orthorhombic BiCoO3 (space group #62) | r²SCAN+U shifted to the HSE06 gap | index of refraction for a-polarized light (589 nm) 3.93 | refractive index at 589 nm for light polarized along b 3.24 | n (E ∥ c, λ = 589 nm) 3.11
orthorhombic Cu4Au3In (space group #51) | r2SCAN | mean net atomic charge of Cu from Bader analysis 0.22 e | mean net atomic charge of Au from Bader analysis -0.49 e | mean net atomic charge of In from Bader analysis 0.58 e
HfMnGa (space group P63/mmc) | r2SCAN | Fermi-level density of states g(E_F) in the presence of SOC 0.41 per eV per atom
Ti2Cr2C3 (space group C2/m) | r2SCAN | density of states at the Fermi level 0.44 per eV per atom
Zr4IrZn3 (space group Pmmm) | r2SCAN | reflectivity for light of wavelength 450 nm 51 % | reflectivity for light of wavelength 550 nm 56 % | reflectivity for light of wavelength 633 nm 59 % | reflectivity for light of wavelength 650 nm 59 %
orthorhombic Mg14SiBi (space group #38) | r2SCAN | L* 94 | a* value 0.00 | b* 0.00 | chroma in the CIE L*a*b* colour space 0.00
In2S3 (space group R-3) | r²SCAN shifted to the HSE06 gap | ordinary refractive index at 589 nm 2.97 | n (E ∥ c, λ = 589 nm) 3.03; vs measured: In2S3 (γ, P-3m1): refractive index 2.84 (300 K, Sb-doped)
orthorhombic YIrGa2 (space group #63) | r2SCAN | elastic constant C11 213 GPa | elastic constant C12 89.9 GPa | elastic constant C13 121 GPa | elastic constant C22 159 GPa | elastic constant C23 57.5 GPa | elastic constant C33 124 GPa
orthorhombic CaFeB4 (space group #55) | r2SCAN | mean net atomic charge of Ca from Bader analysis 1.35 e | mean net atomic charge of Fe from Bader analysis 0.52 e | mean net atomic charge of B from Bader analysis -0.47 e
triclinic C2H24Co2N22O8 (space group #2) | r²SCAN+rVV10 shifted to the HSE06 gap | energy at which direct absorption first reaches 1 per micrometre 3.69 eV | computed optical absorption onset relative to E_g 0.15 eV | energy at which direct absorption first reaches 10 per micrometre 3.81 eV | α_dir(589 nm) 0.00 per μm | ideal solar conversion efficiency of a 0.5 micron thick PV cell without phonon-assisted absorption 0.7 %
orthorhombic Ga3Al11 (space group #71) | r2SCAN | heat of formation 0.14 eV per atom
orthorhombic TbZn3 (space group #62) | r2SCAN | reflectivity for light of wavelength 450 nm 54 % | reflectivity for light of wavelength 550 nm 54 % | reflectivity for light of wavelength 633 nm 56 % | reflectivity for light of wavelength 650 nm 56 %
Hf3Pd2Zn4 (space group C2/m) | r2SCAN | heat of formation -0.44 eV per atom
monoclinic Co2Pd5Pt4 (space group #10) | r2SCAN | Co atomic magnetic moment μ(Co) 2.32 μ_B
K2Pb2Te2Se (space group C2/m) | HSE06 | computed E_g^dir 1.38 eV | computed SOC-corrected band gap 0.63 eV | computed min. direct gap (incl. SOC) 0.91 eV
Ag5Mn2F12 (space group C2/m) | r²SCAN+U | mean Mn spin magnetic moment including the spin polarization it induces 4 μ_B